Simulation summary

[PBEsol on HSE06 geometries] diamond cubic Si (Fd-3m), B on Si's site next to a vacancy of Si, charge 0, spin 1/2, about Cs symmetry, nucleus: Si with 4 Si at 2.34 to 2.38 Å, 5.94 Å from the atom with the most spin, mean of 2 alike (remark: the isotropic part lacks core polarization): Si-29 contact hyperfine constant = -17.8 MHz, axial spin-dipolar term b of the ²⁹Si A-tensor (A∥ = a_iso + 2b) = -3.52 MHz
[PBEsol on HSE06 geometries] 4H-SiC (P63mc), vacancy of C next to a vacancy of C, 4H polytype, charge -1, spin 1/2, on the quasi-cubic site of C and the quasi-cubic site of C, about C1 symmetry, nucleus: Si with 4 C at 1.88 to 1.89 Å, 3.05 Å from the atom with the most spin (remark: the isotropic part lacks core polarization): Si-29 contact hyperfine constant = -24.9 MHz, axial spin-dipolar term b of the ²⁹Si A-tensor (A∥ = a_iso + 2b) = -2.11 MHz
[PBEsol on HSE06 geometries] Si2N2O (Cmc21), Sb on Si's site, charge 0, spin 1/2, about C1 symmetry, nucleus: Si with 1 O at 1.60 Å and 3 N at 1.69 to 1.75 Å, 3.07 Å from the atom with the most spin (remark: the isotropic part lacks core polarization): Si-29 contact hyperfine constant = 4.95 MHz, axial spin-dipolar term b of the ²⁹Si A-tensor (A∥ = a_iso + 2b) = -1.44 MHz
[r²SCAN on HSE06 geometries] zinc-blende SiGe (F-43m), vacancy of Si next to interstitial H, an ordered alloy, charge -2, spin 1/2, about Cs symmetry, nucleus: Si with 4 Ge at 2.40 Å, 6.19 Å from the atom with the most spin, mean of 2 alike (remark: the isotropic part lacks core polarization): Si-29 contact hyperfine constant = -7.83 MHz, axial spin-dipolar term b of the ²⁹Si A-tensor (A∥ = a_iso + 2b) = -0.97 MHz